Relaxed structures from a DFT study of Ru substituting for Ni at the coincidence interface of NiAl(110) with two sheets of graphene

They can include metastable forms and reference structures, such as a clean host or a free molecule. Learned potentials proposed many of the starting structures, and made any amorphous part.

A periodic cell (Al64Ni63Ru), relaxed in r2SCAN+rVV10:
128
Lattice="11.4287 0 0 0 11.4287 0 0 0 11.4287" pbc="T T T"
Ni 2.85 0.001 0.001
Ni 5.713 0 0.001
Ni 8.575 0 0
Ru 11.427 0 0.001
Ni 2.867 2.868 0
Ni 5.712 2.865 0.001
Ni 8.559 2.869 0.001
Ni 11.427 2.853 0.001
Ni 2.863 5.715 0
Ni 5.713 5.715 0.001
Ni 8.562 5.714 0.001
Ni 11.427 5.715 0.001
Ni 2.866 8.56 0
Ni 5.714 8.564 0
Ni 8.558 8.561 0.001
Ni 11.427 8.576 0
Al 1.448 1.45 1.45
Al 4.289 1.428 1.43
Al 7.137 1.428 1.429
Al 9.978 1.448 1.45
Al 1.427 4.291 1.429
Al 4.286 4.288 1.433
Al 7.139 4.288 1.433
Al 9.999 4.291 1.43
Al 1.427 7.139 1.43
Al 4.286 7.141 1.433
Al 7.139 7.141 1.433
Al 9.998 7.139 1.429
Al 1.447 9.98 1.45
Al 4.289 10.001 1.429
Al 7.137 10.001 1.429
Al 9.978 9.98 1.45
Ni 2.868 0 2.869
Ni 5.713 0 2.866
Ni 8.558 0 2.87
Ni 11.427 0.001 2.851
Ni 2.86 2.861 2.862
Ni 5.713 2.858 2.858
Ni 8.566 2.861 2.861
Ni 11.427 2.869 2.869
Ni 2.856 5.715 2.858
Ni 5.713 5.715 2.861
Ni 8.57 5.715 2.858
Ni 11.427 5.715 2.866
Ni 2.86 8.568 2.862
Ni 5.713 8.571 2.858
Ni 8.566 8.568 2.862
Ni 11.427 8.559 2.869
Al 1.427 1.428 4.291
Al 4.286 1.432 4.288
Al 7.139 1.433 4.288
Al 9.999 1.429 4.291
Al 1.431 4.288 4.288
Al 4.286 4.287 4.288
Al 7.14 4.287 4.288
Al 9.995 4.288 4.288
Al 1.431 7.142 4.288
Al 4.286 7.142 4.288
Al 7.14 7.141 4.288
Al 9.995 7.141 4.288
Al 1.426 10.001 4.291
Al 4.286 9.997 4.288
Al 7.139 9.997 4.288
Al 9.999 10.001 4.291
Ni 2.864 0 5.715
Ni 5.713 0 5.715
Ni 8.562 0.001 5.715
Ni 11.427 0 5.715
Ni 2.856 2.857 5.715
Ni 5.713 2.861 5.715
Ni 8.57 2.858 5.715
Ni 11.427 2.865 5.714
Ni 2.859 5.715 5.715
Ni 5.713 5.715 5.715
Ni 8.567 5.715 5.715
Ni 11.427 5.715 5.715
Ni 2.856 8.572 5.715
Ni 5.713 8.569 5.715
Ni 8.569 8.572 5.715
Ni 11.427 8.564 5.715
Al 1.426 1.428 7.139
Al 4.286 1.432 7.142
Al 7.139 1.433 7.141
Al 9.999 1.429 7.139
Al 1.431 4.288 7.141
Al 4.285 4.287 7.142
Al 7.14 4.287 7.142
Al 9.995 4.287 7.142
Al 1.431 7.141 7.142
Al 4.285 7.142 7.142
Al 7.14 7.142 7.142
Al 9.995 7.141 7.142
Al 1.426 10.001 7.139
Al 4.286 9.997 7.141
Al 7.139 9.997 7.142
Al 9.999 10.002 7.139
Ni 2.868 0 8.56
Ni 5.713 0.001 8.564
Ni 8.558 0.001 8.56
Ni 11.427 0 8.579
Ni -0.001 2.869 8.561
Ni 2.859 2.861 8.568
Ni 5.713 2.858 8.572
Ni 8.566 2.861 8.568
Ni 2.856 5.714 8.572
Ni 5.713 5.715 8.568
Ni 8.569 5.715 8.572
Ni 11.427 5.714 8.564
Ni 2.859 8.568 8.569
Ni 5.713 8.572 8.571
Ni 8.566 8.568 8.568
Ni 11.427 8.56 8.56
Al 1.447 1.449 9.98
Al 4.289 1.428 10.001
Al 7.137 1.429 10.001
Al 9.979 1.449 9.98
Al 1.427 4.29 10.001
Al 4.286 4.288 9.997
Al 7.139 4.288 9.997
Al 9.998 4.291 10
Al 1.427 7.138 10
Al 4.286 7.141 9.997
Al 7.139 7.141 9.997
Al 9.998 7.139 10.001
Al 1.448 9.981 9.98
Al 4.289 10.001 10.001
Al 7.137 10.001 10
Al 9.978 9.98 9.98

A periodic cell (Al54C80Ni53Ru), relaxed in r2SCAN+rVV10 with the first 58 atoms held:
188
Lattice="8.5725 0 0 0 12.1234 0 -4.1205 0 20.717" pbc="T T T"
C -2.242 1.199 15.523
C -0.816 1.199 15.523
C 2.044 1.199 15.521
C 3.47 1.199 15.521
C -2.959 2.412 15.52
C -0.099 2.412 15.523
C 1.327 2.412 15.523
C 4.187 2.412 15.52
C -2.242 3.624 15.518
C -0.817 3.624 15.521
C 2.045 3.624 15.52
C 3.47 3.624 15.517
C -2.959 4.836 15.518
C -0.098 4.836 15.52
C 1.327 4.836 15.518
C 4.188 4.836 15.517
C -2.242 6.049 15.521
C -0.816 6.049 15.519
C 2.044 6.049 15.517
C 3.47 6.049 15.518
C -2.959 7.262 15.518
C -0.098 7.261 15.52
C 1.327 7.261 15.518
C 4.188 7.262 15.517
C -2.242 8.473 15.518
C -0.817 8.473 15.521
C 2.045 8.473 15.52
C 3.47 8.473 15.517
C -2.959 9.685 15.52
C -0.099 9.686 15.523
C 1.327 9.686 15.523
C 4.187 9.686 15.52
C -2.242 10.898 15.523
C -0.816 10.898 15.523
C 2.044 10.899 15.521
C 3.47 10.899 15.521
C -2.96 12.11 15.522
C -0.098 12.11 15.523
C 1.327 12.11 15.521
C 4.188 12.11 15.52
Al -2.02 2.006 19.077
Al 0.838 2.009 19.075
Al 3.696 2.007 19.075
Al -2.019 6.049 19.073
Al 0.839 6.049 19.079
Al 3.695 6.049 19.073
Al -2.02 10.091 19.077
Al 0.838 10.088 19.075
Al 3.696 10.09 19.075
Ni -3.449 4.03 19.255
Ni -0.593 4.028 19.253
Ni 2.267 4.027 19.254
Ni -3.449 8.068 19.255
Ni -0.593 8.07 19.253
Ni 2.267 8.07 19.254
Ni -3.45 12.11 19.255
Ni -0.588 12.11 19.254
Ni 2.263 12.11 19.255
Al 2.101 8.069 0.447
Al 4.956 8.069 0.446
Al 7.817 8.069 0.446
Ni 0.67 2.007 0.477
Ni 3.531 2.007 0.477
Ni 6.387 2.007 0.474
Al 2.101 4.026 0.451
Al 4.959 4.027 0.454
Al 7.814 4.027 0.454
Ni 0.672 6.047 0.471
Ni 3.529 6.047 0.472
Ni 6.388 6.047 0.471
Ni 0.672 10.091 0.472
Ni 3.53 10.091 0.472
Ni 6.387 10.091 0.471
Al 2.101 12.111 0.451
Al 4.959 12.111 0.456
Al 7.813 12.111 0.454
Ni 6.387 8.069 2.448
Al 2.1 2.007 2.486
Al 4.963 2.007 2.487
Al 7.811 2.007 2.487
Ni 0.674 4.026 2.469
Ni 3.527 4.027 2.469
Ni 6.387 4.044 2.484
Al 2.1 6.046 2.479
Al 4.955 6.049 2.481
Al 7.819 6.049 2.481
Ni 0.674 8.069 2.462
Ni 3.528 8.068 2.462
Al 2.101 10.091 2.48
Al 4.955 10.088 2.482
Al 7.819 10.088 2.482
Ni 0.674 12.111 2.469
Ni 3.527 12.111 2.47
Ni 6.387 12.094 2.485
Ni 0.672 2.006 4.518
Ni 3.529 2.007 4.518
Ni 6.387 2.006 4.518
Al -0.753 4.022 4.501
Al 2.1 4.019 4.502
Al 4.954 4.023 4.501
Ni 0.683 6.035 4.51
Ni 3.518 6.035 4.51
Ni 6.387 6.037 4.511
Al -0.74 8.069 4.476
Al 2.1 8.068 4.491
Al 4.941 8.068 4.476
Ni 0.683 10.101 4.51
Ni 3.518 10.101 4.51
Ni 6.386 10.1 4.512
Al -0.753 12.114 4.502
Al 2.101 12.118 4.502
Al 4.954 12.114 4.502
Al -0.757 2.006 6.536
Al 2.1 2.006 6.538
Al 4.958 2.006 6.536
Ni 0.672 4.021 6.519
Ni 3.529 4.021 6.519
Ni 6.387 4.017 6.508
Al -0.741 6.02 6.541
Al 2.1 6.036 6.538
Al 4.942 6.019 6.541
Ni 0.694 8.068 6.515
Ni 3.507 8.067 6.515
Ru 6.387 8.068 6.512
Al -0.74 10.116 6.542
Al 2.101 10.099 6.536
Al 4.941 10.116 6.542
Ni 0.673 12.115 6.519
Ni 3.528 12.115 6.519
Ni 6.386 12.119 6.508
Ni 3.539 2.006 8.45
Ni 6.387 2.008 8.447
Ni 0.662 2.005 8.45
Ni 0.682 6.035 8.467
Ni 3.517 6.035 8.466
Ni 6.388 6.033 8.464
Ni 0.689 10.101 8.466
Ni 3.514 10.101 8.466
Ni 6.385 10.101 8.466
Al 2.101 0.003 8.639
Al -0.762 4.024 8.647
Al 2.1 4.011 8.633
Al 4.963 4.025 8.646
Al -0.733 8.07 8.65
Al 2.101 8.066 8.646
Al 4.934 8.068 8.65
Al -0.764 12.11 8.643
Al 4.964 12.111 8.645
C -1.506 0.011 12.188
C 1.355 0.011 12.184
C 2.78 0.011 12.183
C 5.642 0.011 12.188
C -0.787 1.224 12.188
C 0.637 1.224 12.185
C 3.499 1.224 12.185
C 4.923 1.224 12.187
C -1.507 2.435 12.187
C 1.356 2.436 12.185
C 2.78 2.436 12.185
C 5.642 2.435 12.188
C -0.788 3.648 12.185
C 0.637 3.648 12.185
C 3.499 3.648 12.185
C 4.923 3.648 12.185
C -1.506 4.861 12.189
C 1.355 4.861 12.184
C 2.78 4.861 12.183
C 5.642 4.861 12.189
C -0.787 6.072 12.189
C 0.636 6.073 12.184
C 3.499 6.073 12.184
C 4.923 6.072 12.188
C -1.506 7.284 12.186
C 1.356 7.285 12.184
C 2.78 7.285 12.183
C 5.642 7.284 12.186
C -0.788 8.498 12.184
C 0.637 8.498 12.185
C 3.498 8.498 12.185
C 4.923 8.498 12.183
C -1.507 9.71 12.186
C 1.356 9.71 12.186
C 2.78 9.71 12.185
C 5.642 9.71 12.187
C -0.787 10.922 12.188
C 0.637 10.922 12.185
C 3.499 10.922 12.185
C 4.923 10.922 12.188

A periodic cell (Al54C80Ni53Ru), relaxed in r2SCAN+rVV10 with the first 58 atoms held:
188
Lattice="8.5725 0 0 0 12.1234 0 -4.1205 0 20.717" pbc="T T T"
C -2.242 1.199 15.523
C -0.816 1.199 15.523
C 2.044 1.199 15.521
C 3.47 1.199 15.521
C -2.959 2.412 15.52
C -0.099 2.412 15.523
C 1.327 2.412 15.523
C 4.187 2.412 15.52
C -2.242 3.624 15.518
C -0.817 3.624 15.521
C 2.045 3.624 15.52
C 3.47 3.624 15.517
C -2.959 4.836 15.518
C -0.098 4.836 15.52
C 1.327 4.836 15.518
C 4.188 4.836 15.517
C -2.242 6.049 15.521
C -0.816 6.049 15.519
C 2.044 6.049 15.517
C 3.47 6.049 15.518
C -2.959 7.262 15.518
C -0.098 7.261 15.52
C 1.327 7.261 15.518
C 4.188 7.262 15.517
C -2.242 8.473 15.518
C -0.817 8.473 15.521
C 2.045 8.473 15.52
C 3.47 8.473 15.517
C -2.959 9.685 15.52
C -0.099 9.686 15.523
C 1.327 9.686 15.523
C 4.187 9.686 15.52
C -2.242 10.898 15.523
C -0.816 10.898 15.523
C 2.044 10.899 15.521
C 3.47 10.899 15.521
C -2.96 12.11 15.522
C -0.098 12.11 15.523
C 1.327 12.11 15.521
C 4.188 12.11 15.52
Al -2.02 2.006 19.077
Al 0.838 2.009 19.075
Al 3.696 2.007 19.075
Al -2.019 6.049 19.073
Al 0.839 6.049 19.079
Al 3.695 6.049 19.073
Al -2.02 10.091 19.077
Al 0.838 10.088 19.075
Al 3.696 10.09 19.075
Ni -3.449 4.03 19.255
Ni -0.593 4.028 19.253
Ni 2.267 4.027 19.254
Ni -3.449 8.068 19.255
Ni -0.593 8.07 19.253
Ni 2.267 8.07 19.254
Ni -3.45 12.11 19.255
Ni -0.588 12.11 19.254
Ni 2.263 12.11 19.255
Al 2.103 12.111 0.446
Al 4.958 12.111 0.449
Al 7.813 12.111 0.447
Ni 0.671 2.009 0.472
Ni 3.53 2.009 0.472
Ni 6.387 2.009 0.472
Al 2.099 4.029 0.455
Al 4.958 4.03 0.451
Al 7.817 4.029 0.455
Ni 0.672 6.049 0.474
Ni 3.527 6.049 0.477
Ni 6.389 6.049 0.477
Al 2.099 8.069 0.455
Al 4.958 8.068 0.451
Al 7.817 8.069 0.455
Ni 0.672 10.089 0.472
Ni 3.529 10.089 0.472
Ni 6.386 10.088 0.472
Ni 0.671 12.111 2.448
Al 2.103 2.007 2.482
Al 4.958 2.01 2.48
Al 7.812 2.007 2.482
Ni 0.672 4.013 2.485
Ni 3.531 4.03 2.47
Ni 6.385 4.03 2.469
Al 2.096 6.049 2.487
Al 4.958 6.049 2.487
Al 7.82 6.049 2.487
Ni 0.672 8.086 2.485
Ni 3.531 8.068 2.47
Ni 6.385 8.068 2.47
Al 2.104 10.091 2.482
Al 4.958 10.088 2.48
Al 7.812 10.091 2.482
Ni 3.531 12.111 2.463
Ni 6.385 12.111 2.463
Ni 0.671 2.019 4.512
Ni 3.54 2.021 4.511
Ni 6.375 2.02 4.511
Al -0.761 4.033 4.502
Al 2.104 4.033 4.503
Al 4.958 4.037 4.503
Ni 0.672 6.049 4.519
Ni 3.528 6.049 4.519
Ni 6.387 6.05 4.519
Al -0.761 8.065 4.502
Al 2.104 8.065 4.502
Al 4.958 8.061 4.503
Ni 0.672 10.079 4.512
Ni 3.54 10.078 4.511
Ni 6.375 10.078 4.511
Al -0.774 12.11 4.478
Al 2.118 12.111 4.477
Al 4.958 12.111 4.492
Al -0.773 2.035 6.543
Al 2.116 2.036 6.543
Al 4.957 2.019 6.538
Ni 0.671 4.039 6.509
Ni 3.53 4.034 6.52
Ni 6.386 4.034 6.52
Al -0.757 6.049 6.536
Al 2.1 6.049 6.539
Al 4.958 6.049 6.538
Ni 0.671 8.059 6.509
Ni 3.53 8.063 6.52
Ni 6.386 8.064 6.52
Al -0.773 10.062 6.543
Al 2.117 10.062 6.542
Al 4.957 10.079 6.538
Ru 0.672 12.111 6.513
Ni 3.551 12.111 6.516
Ni 6.364 12.11 6.516
Ni 6.397 6.049 8.45
Ni 0.672 2.021 8.467
Ni 3.542 2.019 8.467
Ni 6.373 2.021 8.467
Ni 0.668 6.049 8.45
Ni 3.522 6.049 8.452
Ni 0.675 10.076 8.468
Ni 3.541 10.079 8.467
Ni 6.371 10.076 8.466
Al -0.753 4.029 8.649
Al 2.095 4.032 8.643
Al 4.958 4.045 8.639
Al -0.753 8.07 8.648
Al 2.096 8.066 8.645
Al 4.957 8.053 8.639
Al -0.783 12.11 8.648
Al 4.959 12.111 8.649
Al 2.125 12.112 8.653
C -1.528 0 12.189
C 1.334 0 12.185
C 2.759 0 12.186
C 5.62 0 12.19
C -0.809 1.213 12.19
C 0.615 1.213 12.187
C 3.477 1.213 12.188
C 4.901 1.213 12.19
C -1.528 2.425 12.189
C 1.334 2.425 12.189
C 2.758 2.425 12.189
C 5.621 2.425 12.189
C -0.809 3.637 12.187
C 0.615 3.637 12.188
C 3.477 3.637 12.187
C 4.902 3.637 12.185
C 1.334 4.85 12.185
C 2.758 4.85 12.184
C -1.528 4.85 12.188
C 5.62 4.85 12.188
C -0.809 6.062 12.19
C 0.615 6.062 12.185
C 3.477 6.062 12.184
C 4.901 6.062 12.188
C -1.528 7.274 12.188
C 1.334 7.274 12.186
C 2.758 7.274 12.184
C 5.62 7.274 12.188
C -0.809 8.487 12.188
C 0.615 8.487 12.188
C 3.477 8.487 12.187
C 4.902 8.487 12.186
C -1.528 9.699 12.189
C 1.334 9.699 12.189
C 2.758 9.699 12.189
C 5.621 9.7 12.189
C -0.809 10.911 12.19
C 0.615 10.911 12.187
C 3.477 10.911 12.189
C 4.901 10.911 12.19

A periodic cell (Al54C80Ni53Ru), relaxed in r2SCAN+rVV10 with the first 58 atoms held:
188
Lattice="8.5725 0 0 0 12.1234 0 -4.1205 0 20.717" pbc="T T T"
C -2.242 1.199 15.523
C -0.816 1.199 15.523
C 2.044 1.199 15.521
C 3.47 1.199 15.521
C -2.959 2.412 15.52
C -0.099 2.412 15.523
C 1.327 2.412 15.523
C 4.187 2.412 15.52
C -2.242 3.624 15.518
C -0.817 3.624 15.521
C 2.045 3.624 15.52
C 3.47 3.624 15.517
C -2.959 4.836 15.518
C -0.098 4.836 15.52
C 1.327 4.836 15.518
C 4.188 4.836 15.517
C -2.242 6.049 15.521
C -0.816 6.049 15.519
C 2.044 6.049 15.517
C 3.47 6.049 15.518
C -2.959 7.262 15.518
C -0.098 7.261 15.52
C 1.327 7.261 15.518
C 4.188 7.262 15.517
C -2.242 8.473 15.518
C -0.817 8.473 15.521
C 2.045 8.473 15.52
C 3.47 8.473 15.517
C -2.959 9.685 15.52
C -0.099 9.686 15.523
C 1.327 9.686 15.523
C 4.187 9.686 15.52
C -2.242 10.898 15.523
C -0.816 10.898 15.523
C 2.044 10.899 15.521
C 3.47 10.899 15.521
C -2.96 12.11 15.522
C -0.098 12.11 15.523
C 1.327 12.11 15.521
C 4.188 12.11 15.52
Al -2.02 2.006 19.077
Al 0.838 2.009 19.075
Al 3.696 2.007 19.075
Al -2.019 6.049 19.073
Al 0.839 6.049 19.079
Al 3.695 6.049 19.073
Al -2.02 10.091 19.077
Al 0.838 10.088 19.075
Al 3.696 10.09 19.075
Ni -3.449 4.03 19.255
Ni -0.593 4.028 19.253
Ni 2.267 4.027 19.254
Ni -3.449 8.068 19.255
Ni -0.593 8.07 19.253
Ni 2.267 8.07 19.254
Ni -3.45 12.11 19.255
Ni -0.588 12.11 19.254
Ni 2.263 12.11 19.255
Al 2.099 8.069 0.447
Al 4.96 8.069 0.446
Al 7.815 8.069 0.448
Ni 0.673 2.007 0.477
Ni 3.53 2.008 0.474
Ni 6.385 2.008 0.477
Al 2.102 4.027 0.455
Al 4.956 4.027 0.454
Al 7.816 4.027 0.451
Ni 0.672 6.047 0.472
Ni 3.529 6.047 0.472
Ni 6.387 6.047 0.472
Ni 0.672 10.091 0.472
Ni 3.53 10.091 0.472
Ni 6.387 10.091 0.472
Al 2.103 12.111 0.454
Al 4.956 12.111 0.456
Al 7.815 12.112 0.451
Ni 3.529 8.069 2.449
Al 2.105 2.008 2.487
Al 4.954 2.007 2.488
Al 7.815 2.008 2.487
Ni 0.67 4.027 2.47
Ni 3.529 4.044 2.485
Ni 6.389 4.027 2.47
Al 2.097 6.05 2.482
Al 4.961 6.05 2.482
Al 7.816 6.047 2.48
Ni 0.67 8.069 2.463
Ni 6.388 8.069 2.462
Al 2.097 10.089 2.482
Al 4.961 10.089 2.483
Al 7.816 10.092 2.48
Ni 0.67 12.112 2.47
Ni 3.529 12.094 2.486
Ni 6.389 12.111 2.47
Ni 0.672 2.008 4.519
Ni 3.529 2.008 4.519
Ni 6.387 2.007 4.52
Al -0.757 4.02 4.503
Al 2.097 4.024 4.503
Al 4.962 4.024 4.502
Ni 0.661 6.036 4.511
Ni 3.529 6.038 4.513
Ni 6.398 6.036 4.51
Al -0.757 8.069 4.492
Al 2.083 8.069 4.478
Al 4.976 8.07 4.478
Ni 0.66 10.102 4.511
Ni 3.529 10.101 4.513
Ni 6.398 10.103 4.512
Al -0.756 12.119 4.503
Al 2.096 12.115 4.502
Al 4.962 12.115 4.503
Al -0.756 2.008 6.54
Al 2.1 2.008 6.537
Al 4.958 2.007 6.537
Ni 0.67 4.023 6.52
Ni 3.53 4.019 6.509
Ni 6.388 4.022 6.52
Al -0.757 6.038 6.537
Al 2.084 6.021 6.545
Al 4.975 6.021 6.542
Ni 0.649 8.069 6.516
Ru 3.53 8.069 6.513
Ni 6.409 8.07 6.516
Al -0.756 10.101 6.539
Al 2.084 10.117 6.543
Al 4.974 10.118 6.544
Ni 0.672 12.117 6.521
Ni 3.528 12.12 6.51
Ni 6.388 12.117 6.52
Ni 3.528 2.007 8.449
Ni 0.685 2.008 8.452
Ni 6.376 2.009 8.451
Ni 0.653 6.037 8.468
Ni 3.534 6.035 8.468
Ni 6.401 6.037 8.466
Ni 0.66 10.103 8.468
Ni 3.526 10.104 8.468
Ni 6.402 10.1 8.467
Al -0.758 0.005 8.636
Al -0.757 4.01 8.64
Al 2.106 4.029 8.643
Al 4.953 4.026 8.649
Al 2.076 8.066 8.648
Al 4.954 12.111 8.646
Al -0.757 8.071 8.652
Al 4.983 8.071 8.652
Al 2.105 12.112 8.651
C -0.86 1.204 12.19
C 0.564 1.204 12.187
C 3.427 1.204 12.188
C 4.851 1.204 12.19
C -1.579 2.416 12.188
C 1.284 2.416 12.188
C 2.707 2.416 12.188
C 5.57 2.416 12.189
C -0.86 3.628 12.186
C 0.565 3.628 12.187
C 3.426 3.628 12.188
C 4.851 3.628 12.186
C -1.578 4.841 12.188
C 1.283 4.841 12.187
C 2.708 4.841 12.186
C 5.57 4.841 12.189
C -0.859 6.053 12.19
C 0.564 6.053 12.186
C 3.427 6.053 12.186
C 4.851 6.053 12.19
C -1.578 7.265 12.189
C 1.283 7.265 12.187
C 2.708 7.265 12.185
C 5.57 7.265 12.19
C -0.86 8.478 12.188
C 0.565 8.478 12.188
C 3.426 8.478 12.188
C 4.851 8.478 12.188
C -1.579 9.691 12.19
C 1.284 9.69 12.189
C 2.707 9.691 12.19
C 5.57 9.691 12.192
C -0.86 10.902 12.191
C 0.564 10.902 12.188
C 3.427 10.902 12.191
C 4.851 10.902 12.193
C -1.578 12.115 12.19
C 1.283 12.115 12.187
C 2.708 12.115 12.187
C 5.569 12.115 12.191

A periodic cell (Al54C80Ni53Ru), relaxed in r2SCAN+rVV10 with the first 58 atoms held:
188
Lattice="8.5725 0 0 0 12.1234 0 -4.1205 0 20.717" pbc="T T T"
C -2.242 1.199 15.523
C -0.816 1.199 15.523
C 2.044 1.199 15.521
C 3.47 1.199 15.521
C -2.959 2.412 15.52
C -0.099 2.412 15.523
C 1.327 2.412 15.523
C 4.187 2.412 15.52
C -2.242 3.624 15.518
C -0.817 3.624 15.521
C 2.045 3.624 15.52
C 3.47 3.624 15.517
C -2.959 4.836 15.518
C -0.098 4.836 15.52
C 1.327 4.836 15.518
C 4.188 4.836 15.517
C -2.242 6.049 15.521
C -0.816 6.049 15.519
C 2.044 6.049 15.517
C 3.47 6.049 15.518
C -2.959 7.262 15.518
C -0.098 7.261 15.52
C 1.327 7.261 15.518
C 4.188 7.262 15.517
C -2.242 8.473 15.518
C -0.817 8.473 15.521
C 2.045 8.473 15.52
C 3.47 8.473 15.517
C -2.959 9.685 15.52
C -0.099 9.686 15.523
C 1.327 9.686 15.523
C 4.187 9.686 15.52
C -2.242 10.898 15.523
C -0.816 10.898 15.523
C 2.044 10.899 15.521
C 3.47 10.899 15.521
C -2.96 12.11 15.522
C -0.098 12.11 15.523
C 1.327 12.11 15.521
C 4.188 12.11 15.52
Al -2.02 2.006 19.077
Al 0.838 2.009 19.075
Al 3.696 2.007 19.075
Al -2.019 6.049 19.073
Al 0.839 6.049 19.079
Al 3.695 6.049 19.073
Al -2.02 10.091 19.077
Al 0.838 10.088 19.075
Al 3.696 10.09 19.075
Ni -3.449 4.03 19.255
Ni -0.593 4.028 19.253
Ni 2.267 4.027 19.254
Ni -3.449 8.068 19.255
Ni -0.593 8.07 19.253
Ni 2.267 8.07 19.254
Ni -3.45 12.11 19.255
Ni -0.588 12.11 19.254
Ni 2.263 12.11 19.255
Al 2.102 8.07 0.447
Al 4.958 8.069 0.447
Al 7.814 8.07 0.447
Ni 0.671 2.008 0.474
Ni 3.528 2.008 0.477
Ni 6.388 2.008 0.477
Al 2.099 4.027 0.455
Al 4.958 4.027 0.451
Al 7.817 4.027 0.455
Ni 0.672 6.048 0.471
Ni 3.528 6.048 0.472
Ni 6.387 6.048 0.472
Ni 0.671 10.092 0.472
Ni 3.53 10.092 0.472
Ni 6.387 10.091 0.472
Al 2.099 12.112 0.454
Al 4.958 12.112 0.453
Al 7.816 12.112 0.455
Ni 0.672 8.07 2.449
Al 2.096 2.008 2.487
Al 4.958 2.009 2.488
Al 7.82 2.009 2.488
Ni 0.672 4.045 2.485
Ni 3.531 4.027 2.47
Ni 6.385 4.028 2.47
Al 4.957 6.048 2.48
Al 2.103 6.051 2.482
Al 7.813 6.05 2.482
Ni 3.531 8.07 2.462
Ni 6.385 8.07 2.462
Al 2.103 10.09 2.482
Al 4.958 10.092 2.481
Al 7.812 10.089 2.482
Ni 0.671 12.095 2.485
Ni 3.531 12.112 2.47
Ni 6.385 12.113 2.47
Ni 0.671 2.009 4.519
Ni 3.529 2.009 4.52
Ni 6.387 2.009 4.52
Al -0.761 4.025 4.503
Al 2.104 4.025 4.503
Al 4.958 4.021 4.503
Ni 0.672 6.039 4.513
Ni 3.54 6.037 4.511
Ni 6.375 6.037 4.511
Al -0.775 8.07 4.478
Al 2.118 8.071 4.478
Al 4.958 8.07 4.492
Ni 0.671 10.102 4.513
Ni 3.54 10.104 4.511
Ni 6.375 10.104 4.511
Al -0.761 12.116 4.503
Al 2.104 12.116 4.503
Al 4.958 12.12 4.503
Al -0.757 2.009 6.538
Al 2.1 2.009 6.537
Al 4.957 2.009 6.54
Ni 0.671 4.02 6.51
Ni 3.53 4.024 6.52
Ni 6.386 4.024 6.521
Al -0.774 6.022 6.542
Al 2.116 6.023 6.544
Al 4.957 6.039 6.538
Ru 0.671 8.071 6.513
Ni 3.552 8.071 6.516
Ni 6.364 8.071 6.516
Al -0.773 10.119 6.543
Al 2.117 10.119 6.543
Al 4.957 10.102 6.539
Ni 0.672 12.122 6.51
Ni 3.529 12.118 6.521
Ni 6.385 12.118 6.52
Ni 0.673 2.008 8.45
Ni 3.517 2.008 8.452
Ni 6.397 2.011 8.451
Ni 0.669 6.036 8.469
Ni 3.546 6.038 8.469
Ni 6.372 6.038 8.466
Ni 0.672 10.106 8.468
Ni 3.542 10.104 8.468
Ni 6.372 10.102 8.467
Al 4.959 0.006 8.638
Al -0.753 4.028 8.648
Al 2.095 4.03 8.645
Al 4.957 4.011 8.64
Al 2.125 8.069 8.648
Al -0.754 12.113 8.646
Al 2.095 12.113 8.65
Al -0.782 8.071 8.652
Al 4.957 8.072 8.652
C -1.531 0.001 12.19
C 1.33 0 12.187
C 2.755 0.001 12.185
C 5.616 0.001 12.19
C -0.813 1.213 12.19
C 0.612 1.213 12.187
C 3.474 1.213 12.187
C 4.898 1.213 12.189
C -1.532 2.425 12.188
C 1.331 2.425 12.188
C 2.755 2.425 12.188
C 5.617 2.425 12.188
C -0.813 3.638 12.186
C 0.612 3.637 12.187
C 3.473 3.637 12.188
C 4.898 3.637 12.185
C 1.33 4.85 12.187
C 2.755 4.85 12.186
C -1.531 4.85 12.188
C 5.617 4.85 12.188
C -0.812 6.062 12.19
C 0.611 6.062 12.185
C 3.474 6.062 12.186
C 4.898 6.062 12.189
C -1.531 7.274 12.189
C 1.33 7.274 12.185
C 2.755 7.274 12.186
C 5.617 7.274 12.189
C -0.813 8.487 12.188
C 0.612 8.487 12.187
C 3.473 8.487 12.188
C 4.898 8.487 12.187
C -1.532 9.7 12.19
C 1.331 9.7 12.189
C 2.755 9.7 12.189
C 5.617 9.7 12.19
C -0.813 10.911 12.192
C 0.612 10.911 12.19
C 3.474 10.911 12.188
C 4.898 10.911 12.19
